DFT results

With PBEsol, we obtain for B4Cu2Mo (Immm) (+0.75% axial strain in the [010] direction) a volume of 8.8 Å³/atom.
With r2SCAN, we obtain for Zr2InN (P63/mmc) (-1.6% biaxial strain in the (0001) plane) a volume of 17.1 Å³/atom.
With PBEsol, we obtain for Al4LaOs (Pmma) a volume of 19.1 Å³/atom.
With rev-vdW-DF2, we obtain for S3Se2TeV3 (P3m1) a volume of 19.2 Å³/atom.
Calculations on AsGa3InN3 (R3m) with GFN1-xTB (tight binding) (remark: doubtful: it relaxed to a cell whose proportions differ from the given one's by over 8%) yield a volume of 15.3 Å³/atom.
Calculations on Pb7S3Se3Te (R3m) (+2% biaxial strain in the (0001) plane) with r2SCAN yield a volume of 29.5 Å³/atom.
With r2SCAN, we obtain for Au2GaPb2 (Cmc2_1) (-1.5% axial strain in the [100] direction) a volume of 25.8 Å³/atom.
With HSE06, we obtain for F6MnNi (R-3) a volume of 12.2 Å³/atom.
With r2SCAN, we obtain for Al6MoW2 (C222) a volume of 15.2 Å³/atom.
Calculations on Lu3ScSb4 (Pm-3m) (+1.5% uniaxial strain along [111]) with PBEsol yield a volume of 26.5 Å³/atom.
With HSE06, we obtain for BGaMgSSe2Te (P1) a volume of 23.9 Å³/atom.
With LDA, we obtain for CoInScTi (P4mm) a volume of 16.3 Å³/atom.
With rev-vdW-DF2, we obtain for ordered GaSe0.25S0.75 (P1) a volume of 22.7 Å³/atom.
Calculations on TiVFeCo (F-43m) (-0.8% biaxial strain in the (001) plane) with r2SCAN yield a volume of 12.5 Å³/atom.
With PET-OMat-S (machine-learned potential), we obtain for AuMgPtTa (P4/mmm) a volume of 17.0 Å³/atom.
With HSE06, we obtain for ordered Sc3Al0.5Ga0.5O (Fmmm) (-1% axial strain in the [010] direction) a volume of 16.9 Å³/atom.
With PBEsol, we obtain for Ge5SiSn6 (P3m1) ((0001) plane strained biaxially by -1.6%) a volume of 27.7 Å³/atom.
Calculations on Mo3S2Se4SnTe2 (P3m1) with rev-vdW-DF2 yield a volume of 21.9 Å³/atom.
Calculations on As2Fe3O8 (P-1) ((001) plane strained biaxially by +1%) with HSE06 yield a volume of 13.0 Å³/atom.
With r2SCAN+D3(BJ), we obtain for SnPtSSe3 (Pm) a volume of 22.8 Å³/atom.
Calculations on Fe3Ni5 (P4/mmm) (under 3 GPa) with EAM (force field) yield a volume of 10.3 Å³/atom.
Calculations on BaLa4Y4 (I4/mmm) with PBEsol (remark: doubtful) yield a volume of 34.1 Å³/atom.
With rVV10, we obtain for C24H12Br6 (P-1) a volume of 13.8 Å³/atom.
Calculations on ordered Sn0.5Si0.5O2 (Cc) with r2SCAN yield a volume of 16.3 Å³/atom.